Calculated properties

the gas-phase abstraction Ir(MeCp)(cod) + CH3 → Ir(cyclo[C(CH2)CHCHCHCH])(cod) + CH4, cod: 1,5-cyclooctadiene; ωB97M-V//ωB97X-D3(BJ) (remark: this method missed its lab check on transition metals' reaction enthalpies); reaction enthalpy at 298 K: -52.0 kJ/mol; Gibbs energy of reaction at 100 °C and 1 bar: -48.6 kJ/mol; Gibbs energy of reaction at 200 °C and 1 bar: -47.6 kJ/mol; Gibbs energy of reaction at 300 °C and 1 bar: -46.5 kJ/mol; Gibbs energy of reaction at 400 °C and 1 bar: -45.3 kJ/mol
gas-phase reaction WOCl4 → WCl4 + O; CCSD(T)//PBE0-D3(BJ) (remark: not checked against measurements); reaction enthalpy at 298 K: 593.8 kJ/mol
gas-phase reaction Ga(NEtMe)3 → Ga(NHMe)(NEtMe)2 + C2H4; ωB97M(2)//PBE0-D3(BJ) (remark: not checked against measurements); reaction enthalpy at 298 K: 79.5 kJ/mol
gas-phase reaction WF6 + Si(NH2)(OSiH3)3 → W(NHSi(OSiH3)3)F5 + HF, second reactant: a molecular model of an amino group on oxide; surface modeled: silicon oxynitride; PBE0-D3(BJ)//ωB97X-D3(BJ) (remark: not checked against measurements); reaction enthalpy at 298 K: 35.0 kJ/mol
gas-phase reaction AlH2(tBu) → AlH3 + Me2C=CH2; PBE0-D3(BJ) (remark: not checked against measurements); reaction enthalpy at 298 K: 95.8 kJ/mol; reaction entropy at 298 K and 1 bar: 136 J/(mol K)
gas-phase reaction HCOOH → H2O + CO; ωB97M(2)//PBE0-D3(BJ) (remark: not checked against measurements); reaction enthalpy at 298 K: 27.6 kJ/mol
vapor-phase conversion of Co(CO)2(NO) into CoH(CH3O)(CO)2(NO) via CH3OH oxidative addition; r2SCAN-D4//ωB97X-D3(BJ) (remark: the same calculation in ωB97M-V missed its lab check on transition metals' reaction enthalpies; spin-contaminated; a species has a lower, rearranged form; the path may end in a higher isomer of the product); reaction enthalpy at 298 K: 71.7 kJ/mol
the gas-phase reaction Al(NEt2)3 → AlH(NEt2)2 + EtN=CHMe; CCSD(T)//PBE0-D3(BJ) (remark: not checked against measurements); reaction enthalpy at 298 K: 142.2 kJ/mol
gas-phase reaction Ge(OtBu)2 → Ge(OH)(OtBu) + Me2C=CH2; CCSD(T)//PBE0-D3(BJ) (remark: not checked against measurements); reaction enthalpy at 298 K: 55.7 kJ/mol
MoO2I2 + H2 → MoH(O)(OH)I2 (addition, gas phase); r2SCAN-D4//ωB97X-D3(BJ) (remark: not checked against measurements); reaction enthalpy at 298 K: 43.9 kJ/mol
the gas-phase ligand exchange CuCl + SiH2Cl2 → CuH + SiHCl3; PW6B95-D3(BJ)//ωB97X-D3(BJ) (remark: not checked against measurements); reaction enthalpy at 298 K: 25.6 kJ/mol
the gas-phase reaction Al(CH3CH(CH2)CH3)2F → AlH(CH3CH(CH2)CH3)F + CH3C(CH2)CH3; CCSD(T)//PBE0-D3(BJ) (remark: the same calculation in ωB97M-V missed its lab check); reaction enthalpy at 298 K: 103.9 kJ/mol